{"formula": "K2BaSnTe4", "sg": "I-42m", "xc": "r²SCAN", "net magnetization [μB/atom]": 0.00}
{"formula": "rhombohedral calcium hexafluoroplumbate", "sg": "R-3", "xc": "r²SCAN", "net magnetization [μB/atom]": 0.00}
{"formula": "L12 LaPd3", "xc": "r²SCAN", "net magnetization [μB/atom]": 0.00}
{"formula": "tetragonal K4BaP2S", "sg": "I4/mcm", "xc": "r²SCAN", "net magnetization [μB/atom]": 0.00}